WCl4(NH2)⁻(g) → WCl3(NH2)⁻(g) + Cl(g) by ωB97M-V//ωB97X-D3(BJ) (remark: not checked against measurements) => reaction energy for dissociation at 0 K 4.36 eV
decomposition of surface-bound CH2 to surface-bound CH and hydrogen adatom on Ru(10-11) by rev-vdW-DF2 (remark: not checked against measurements) => reaction energy for separately adsorbed reactants and products -0.92 eV
H-covered Si(111), neutral Bi atom on Si's site, 1.15 nm² cell by r2SCAN+rVV10 (remark: this method missed its lab check) => segregation energy from the eighth atomic layer to the top atomic layer (negative if favourable) 0.53 eV, segregation energy from the eighth atomic layer to the second atomic layer (negative if favourable) 0.10 eV, segregation energy from the eighth atomic layer to the third atomic layer (negative if favourable) -0.01 eV, segregation energy from the eighth atomic layer to the fourth atomic layer (negative if favourable) 0.00 eV, segregation energy from the eighth atomic layer to the top atomic layer, with that site's H gone to the gas as ½ H2 (negative if favourable) -1.37 eV
MoSi2 in I4/mmm, substitutional cobalt impurity at the silicon site (CoSi) by RPBE => Co defect site moment along the supercell's total magnetic moment 1.60 Bohr magnetons
bare GaN(10-10), reaction In(CH3)3(g) → In(CH3)2* + CH3* (dissociative adsorption; In(CH3)2 goes to the N atom and CH3 to the Ga atom) at two bonded surface atoms (bare Ga and bare N), in-plane supercell area 1.32 nm² by r2SCAN+rVV10 (remark: not checked against measurements) => E_ads before reaction (negative = bound) -1.82 eV, ΔE_rxn from the separated reactants to the product -2.67 eV
amorphous In-Ga-Zn oxide (In:Ga:Zn = 4:1:1), hydroxyl's O at an O vacancy holding two H (charge +2) by r2SCAN (remark: such values missed their lab check; a learned potential made the glass; some sites include a lasting rearrangement of the glass) => average absolute ¹⁷O quadrupole coupling constant C_Q for 4 sites 5.14 MHz, minimum absolute nuclear quadrupole coupling constant C_Q of oxygen-17 among 4 sites 3.26 MHz, 4-site maximum of the magnitude of C_Q = eQV_zz/h for O-17 6.13 MHz, ¹⁷O C_Q magnitude std. dev. (1σ, 4 sites) 1.28 MHz
ring-opening step cyclo[CCCHCHCH]* → CCHCHCHC* on the Si-terminated NiSi2(111) surface by RPBE//rev-vdW-DF2 => energy barrier for the surface reaction from the adsorbed initial state 2.55 eV
amorphous indium zinc oxide with an atomic In:Zn ratio of 1:3, Zn atom (bonded to 4 O; 3.16 Å from the defect) at an O vacancy holding one H (charge +1; as H on metal; the missing O was bonded to 1 In and 3 Zn; nearest metals Zn at 1.9 Å, In at 2.1 Å, Zn at 2.3 Å, Zn at 2.8 Å and Zn at 3.2 Å) by r2SCAN (remark: not checked against measurements; a learned potential made the glass; without the cell's charged background, about 0.2 eV higher per unit of positive charge; with the core hole its sign may differ) => initial-state Zn 1s core-level binding energy shift relative to the Zn average in the defect-free film 0.32 eV, initial-state Zn 1s core-level binding energy shift relative to the same atom in the defect-free structure 0.01 eV
In2O3 in the amorphous phase, O atom (neighbours In at 2.08 Å (which has 5 O), In at 2.21 Å (6 O), In at 2.27 Å (4 O), In at 2.35 Å (6 O); 3.32 Å from the defect) at an O vacancy (charge +1; the missing O was bonded to 3 In; nearest metals In at 2.0 Å, In at 2.1 Å, In at 2.5 Å, In at 3.4 Å and In at 3.7 Å) by HSE06 on r2SCAN geometries (remark: not checked against measurements; a learned potential made the glass; this form is never the stable one in HSE06) => isotropic hyperfine interaction constant of the ¹⁷O nucleus -37.2 MHz, smallest-magnitude ¹⁷O A-tensor principal component -24.1 MHz, ¹⁷O hyperfine principal value (intermediate in magnitude) -24.3 MHz, principal ¹⁷O HFCC (largest in magnitude) -63.2 MHz
bare Mo(110) versus methylated amorphous SiO2 (SiOCH model) with 2.8 Si-CH3 per nm² and 1.4 OH per nm², initial uptake of bis(ethylcyclopentadienyl)ruthenium after the inhibitor butanal (100 Pa; a layer with a one-molecule gap in each cell wherever it stays), under 10 Pa of precursor by transition-state theory on rev-vdW-DF2//r2SCAN+rVV10 (no better than guessing on published processes) (remark: this method missed its lab check on sticking probabilities; first steps on ideal surfaces, not a film's selectivity; one patch of a glass that a learned potential made; the slab may have a lower form; this approach missed its lab check on selectivity; uptake on Mo(110) may be too high; uptake on SiOCH may be too high) => log10 uptake rate on Mo(110) minus log10 uptake rate on SiOCH at 250 °C 0.7, log10 uptake rate on Mo(110) minus log10 uptake rate on SiOCH at 350 °C -0.1
solid Sn(Me)Cl3, molecular crystal, space group Pna21 by PBE0-D4//rev-vdW-DF2 (remark: the same calculation in rev-vdW-DF2 missed its lab check on differences between like compounds; melting and decomposition are ignored; this method overstates metal-organics' vapor pressures, on average over tenfold) => decadic logarithm of the saturation pressure p_sat in Pa at -25 °C 0.2, decadic logarithm of the saturation pressure p_sat in Pa at 25 °C 2.6, decadic logarithm of the saturation pressure p_sat in Pa at 75 °C 4.3, subl. temp. (VP = 1 mmHg) 287 K
RP-type layered perovskite Ca2TiO4, stress-free, space group Pbca, the ideal Ruddlesden-Popper cell's axes a ≤ b by PBEsol on r2SCAN+rVV10 geometries (remark: not checked against measurements) => a-axis Born effective charge averaged over the Ca atoms 2.32 e, average Ca Born charge Z* parallel to b 2.32 e, ⟨Z*cc⟩ of Ca 2.68 e, a-axis Born effective charge averaged over the Ti atoms 6.83 e, average Ti Born charge Z* parallel to b 6.83 e, ⟨Z*cc⟩ of Ti 5.21 e
gas-phase dissociative electron attachment e⁻ + W(O)Me → WMe + O⁻ by ωB97M-V//ωB97X-D3(BJ) (remark: not checked against measurements) => thermochemical threshold at 0 K 5.80 eV
a-InGaZnO4 (low density, 5.24 g/cc), O atom (bonded to 2 In and 1 Ga; 3.81 Å from the defect) at an O vacancy holding one H (charge +1; as H on metal; the missing O was bonded to 1 In, 1 Ga and 1 Zn; nearest metals Ga at 1.5 Å, Zn at 2.4 Å, In at 3.3 Å, Zn at 3.4 Å and Zn at 3.4 Å) by r2SCAN (remark: not checked against measurements; a learned potential made the glass; without the cell's charged background, about 0.2 eV higher per unit of positive charge; with the core hole its sign may differ) => initial-state O 1s core-level binding energy shift relative to the O average in the defect-free film -0.25 eV, initial-state O 1s core-level binding energy shift relative to the same atom in the defect-free structure -0.20 eV
2,2,6,6-tetramethyl-3,5-heptanedione (enol) adsorbed on 4H-SiC(0001), with one OH on each top Si atom, molecularly adsorbed at 0.56 per nm² by r2SCAN+rVV10 (remark: an idealized termination) => min. d(H···O), H-bond with surface O-H as the donor 1.97 Å
the reactant complex of the gas-phase protolysis HfCl4 + HCOOH → Hf(HCOO)Cl3 + HCl, singlet by PW6B95-D3(BJ)//ωB97X-D3(BJ) (remark: not checked against measurements) => ΔH_298 with respect to the isolated reactants -71.8 kJ/mol